We ran HSE06 on hexagonal NaAuI$_{2}$ (space group P6$_{3}$/mmc) and found that its calculated minimum vertical band gap is 3.628 eV.